PET-OMat-S (machine-learned potential) predicts that FeCo$_{2}$Rh (Pnma) has a formation energy per atom of 0.04 eV/atom. r²SCAN+D3(BJ) predicts that C$_{12}$H$_{12}$I$_{4}$CuN$_{2}$ (P-1) has a formation energy per atom of -0.15 eV/atom. DFT-HSE06 predicts that MnPt3Ni12 (P4/mmm) (on the lattice of MnCo3Ni12) has a computed E$_{g}$ of 0.00 eV. LAK predicts that ZrGeO$_{4}$ (Cm) has a formation energy per atom of -2.71 eV/atom. DFT-r2SCAN predicts that Ni$_{3}$Te$_{4}$ (C2/m) has an atomic volume of 20.3 Å^3/atom. DFT-PBEsol gives K$_{3}$LuH$_{2}$F$_{4}$ (C2/m) a formation energy per atom of -2.31 eV/atom. MACE-MPA-0 (machine-learned potential) gives CdMg$_{7}$S$_{6}$Se$_{2}$ (P3m1) (remark: without LO-TO splitting) a highest phonon wavenumber at q = 0 (without LO–TO splitting) of 377 cm^-1. SCAN gives YNiSb (F-43m) (-1.6% biaxial strain in the (001) plane) an elastic strain energy of 8.707 meV atom⁻¹ and a half-trace of the in-plane stress tensor (compression negative) of -4.151 GPa. DFT-PBEsol gives Ba$_{2}$Cu$_{2}$AsSbF$_{2}$ (P4mm) (under biaxial strain of -1.2% in the (001) plane) a computed E$_{g}$ of 0.00 eV. BEEF-vdW gives Ti2Se3 (R-3m) (+1% uniaxial strain along [11-20]) an atomic volume of 22.0 Å^3/atom. DFT-PBEsol predicts that FeIr$_{8}$ (I4/mmm) (under biaxial strain of +1% in the (001) plane) has an atomic volume of 13.9 Å^3/atom. DFT-r2SCAN gives HfFe$_{4}$Co (F-43m) a magnetic moment per atom of 1.82 Bohr magnetons per atom. DFT (LDA) gives W$_{2}$V$_{2}$CN$_{3}$ (Cmmm) an electronic DOS in a window of about ±0.2 eV centered on the Fermi energy of 0.721 states/eV per atom. BEEF-vdW predicts that NbRh (P2/m) has an electronic DOS in a window of about ±0.2 eV centered on the Fermi energy of 1.020 states/eV per atom. DFT-PBEsol predicts that NiRuF$_{6}$ (P312) has an electronic DOS in a window of about ±0.2 eV centered on the Fermi energy of 0.609 states/eV per atom, a spin polarization near the Fermi level of -99.90 % and a maximum spin magnetic moment on a single atom of 1.688 Bohr magnetons. HSE03+SOC predicts that SrAuAs (P-6m2) (under biaxial strain of -1.2% in the (0001) plane) has a computed E$_{g}$ of 0.00 eV.